{"formula": "Tl4Au5Te4", "sg": "C2/m", "xc": "PBEsol", "density [g/cm³]": 10.50, "states at Fermi level [per eV per atom]": 0.20}
{"formula": "SrCaFe2O5", "sg": "Pmc21", "xc": "r²SCAN", "density [g/cm³]": 4.56, "energy above competing phases [meV/atom]": 2, "cohesive energy [eV/atom]": 5.45}
{"formula": "KMn2AsTe", "sg": "I4mm", "xc": "r²SCAN+rVV10", "density [g/cm³]": 4.51, "energy above competing phases [meV/atom]": -7, "cohesive energy [eV/atom]": 3.43}
{"formula": "SrScCl5", "sg": "P212121", "xc": "r²SCAN", "density [g/cm³]": 2.74, "energy above competing phases [meV/atom]": 43, "cohesive energy [eV/atom]": 4.34}
{"formula": "Cs2Si2S5", "sg": "P-43m", "xc": "PBE", "density [g/cm³]": 2.48, "cohesive energy [eV/atom]": 3.90}
{"formula": "SrNiAs", "sg": "P-6m2", "xc": "r²SCAN", "density [g/cm³]": 5.69, "energy above competing phases [meV/atom]": 11, "cohesive energy [eV/atom]": 3.98, "states at Fermi level [per eV per atom]": 0.62}
{"formula": "SrZnSbH", "sg": "P4/nmm", "xc": "r²SCAN", "density [g/cm³]": 5.33, "energy above competing phases [meV/atom]": 94, "cohesive energy [eV/atom]": 2.69, "states at Fermi level [per eV per atom]": 0.02}
{"formula": "Li2Sr2C6Se3", "sg": "P-3m1", "xc": "r²SCAN+rVV10", "density [g/cm³]": 3.53, "energy above competing phases [meV/atom]": 64, "cohesive energy [eV/atom]": 5.73, "states at Fermi level [per eV per atom]": 0.00}
{"formula": "Pt3Au", "sg": "R-3m", "xc": "r²SCAN", "density [g/cm³]": 20.56, "energy above competing phases [meV/atom]": 30, "cohesive energy [eV/atom]": 5.09, "states at Fermi level [per eV per atom]": 1.26}
{"formula": "NaZnP", "sg": "P63/mmc", "xc": "r²SCAN+rVV10", "density [g/cm³]": 3.38, "energy above competing phases [meV/atom]": -106, "cohesive energy [eV/atom]": 2.66}
{"formula": "ThNi3Pt2", "sg": "Amm2", "xc": "r²SCAN", "density [g/cm³]": 14.04, "energy above competing phases [meV/atom]": 28, "cohesive energy [eV/atom]": 5.86, "states at Fermi level [per eV per atom]": 0.70}
{"formula": "Mn2TiGa", "sg": "Fm-3m", "xc": "r²SCAN", "density [g/cm³]": 6.63, "cohesive energy [eV/atom]": 3.77, "states at Fermi level [per eV per atom]": 0.69}